DFT results

*CH3CH(CH3)OH → *CH3C(CH3)OH + *H on Rh(111) predosed with chlorine to 6.0 atoms nm⁻² (surface cell area 1.01 nm²) was studied in optB88-vdW//rev-vdW-DF2 (remark: the same calculation in rev-vdW-DF2 missed its lab check on clean surfaces' barriers; the barrier may be too high, as the path starts above the reactants' lowest state; the barrier may be too low, as DFT didn't follow the whole path; any barrier to entering the layer is left out), where its saddle-point energy with respect to the gaseous reactant equals 0.06 eV.
MoCl5* → MoCl4* + Cl* on Mo(321) precovered with 10.8 NH/nm² (surface cell area 1.11 nm²) was studied in r2SCAN+rVV10//rev-vdW-DF2 (remark: the same calculation in rev-vdW-DF2 missed its lab check on clean surfaces' barriers; the saddle has no imaginary mode on a rigid slab; the layer rearranges into a higher form than its reference, and a lower one may exist), where its saddle-point energy with respect to the gaseous reactant equals -4.11 eV.
the reaction Ir(C2H4)2(Cp)* → Ir(C2H4)(Cp)* + C2H4* on Ir(211) was studied in rev-vdW-DF2 (remark: this method missed its lab check; it probably has a faster way to split; only an estimate, as no saddle converged; further bonds break past the saddle), where its saddle-point energy with respect to the gaseous reactant equals -4.63 eV.
the reaction Ni(CH2CHCH2)(Cp)* → Ni(CH2CHCH2)* + (Cp)* on Ni/Si-terminated NiSi(111) precovered with 4.3 I per nm² (surface cell area 1.16 nm²) was studied in optB88-vdW//rev-vdW-DF2 (remark: the same calculation in rev-vdW-DF2 missed its lab check on clean surfaces' barriers; the layer rearranges into a higher form than its reference, and a lower one may exist; any barrier to entering the layer is left out; DFT didn't follow the whole path), where its saddle-point energy with respect to the gaseous reactant equals -0.38 eV.
Within r2SCAN+rVV10//rev-vdW-DF2, the reaction Ru(cymene)(tmm)* → Ru(cyclo[C(CH(CH3)2)CHCHC(CH2)CHCH])(tmm)* + H* on Ru(0001) precovered with 5.0 O per nm² (1.59 nm² cell, cymene: p-cymene, tmm: trimethylenemethane) (remark: the same calculation in rev-vdW-DF2 missed its lab check on clean surfaces' barriers; any barrier to entering the layer is left out) is found to have a saddle-point energy with respect to the gaseous reactant of -1.41 eV.